Task: estimate the r²SCAN on HSE06 geometries result for a vacancy of La next to a vacancy of O in hexagonal La2O3 [P-3m1] (charge -2, spin 1/2, on the O site with 4 La at a mean 2.39 Å, about Cs symmetry, nucleus: La with 6 O at 2.35 to 2.66 Å, 4.02 Å from the atom with the most spin, mean of 2 alike).
Answer: net spin on the atom (in its Voronoi cell) 0.215 electrons

Task: estimate the LAK result for C15 SrPd2 (r²SCAN geometry).
Answer: product ρλ of resistivity and mean free path (constant mean free path) 28.9 ×10⁻¹⁶ Ω m²

Q: What does HSE06//r²SCAN+rVV10 give for GaN(10-10) from a bare start, with 3.0 N per nm² substituted, each by 3 Cl (0.99 nm² surface cell) (remark: a rebuilt layer, which a real surface needn't reach)?
A: The highest occupied level of the slab's upper half (relative to vacuum) is -6.84 eV and the lowest unoccupied level of the slab's upper half (relative to vacuum) is -3.45 eV.

Q: What does HSE06 on r²SCAN geometries give for an O atom (bonded to 1 Ga and 3 Zn; 3.49 Å from the defect) at interstitial H (charge +1; as a hydroxyl; nearest metals Ga at 2.4 Å, Ga at 2.5 Å, Ga at 2.5 Å, Zn at 2.6 Å and Zn at 2.7 Å) in a-Ga-Zn-O (cation ratio Ga:Zn = 1:1) (remark: such values missed their lab check; a learned potential made the glass)?
A: The quadrupole coupling C_Q of ¹⁷O is 2.64 MHz.

Q: What does scalar-relativistic r²SCAN give for an isolated system of one neutral cadmium atom and one neutral iridium atom (spin treatment: unrestricted, state: lowest found)?
A: The expectation value of S² (0.4 Å apart) is 3.76, the expectation value of S² (0.45 Å apart) is 1.76, the expectation value of S² (0.5 Å apart) is 3.76, the expectation value of S² (0.6 Å apart) is 0.76, the expectation value of S² (0.7 Å apart) is 0.75 and the expectation value of S² (0.8 Å apart) is 0.76.

Q: What does rev-vdW-DF2 give for OH adsorbed on Ir(111) precovered with 13.6 F per nm² (1.03 nm² cell)?
A: The shortest bond from adsorbate O to surface Ir is 2.09 Å and the O-H bond length within the adsorbate is 1.01 Å.

Q: What does r²SCAN-D4/SMD//B3LYP-D4 with no outer waters give for the aqueous conversion of [Hf(CO3)(OH)2(H2O)3] (pentagonal bipyramidal, singlet, ligand bound by 2 O) to [Hf(CO3)(OH)2(H2O)2] (trigonal prismatic, singlet, ligand bound by 2 O) (balanced by liquid water; ligand, in any protonation state: carbonate) (remark: not checked against measurements)?
A: The standard Gibbs energy change at 25 °C is 12.1 kJ/mol.

Task: estimate the DLPNO-CCSD(T)/CBS//B3LYP-D4 plus ωB97M-V/SMD solvation result for silicon–fluorine bond hydrolysis in Si(OH)F2-F by liquid water (neat H₂O, associative path, 3 added explicit H₂O) (remark: this method missed its lab check; in ωB97M-V/SMD it lies below a neighboring minimum, so is no barrier from that side).
Answer: Gibbs energy of the second transition state relative to the separated reactants (H transfer, 25 °C) 16.9 kJ/mol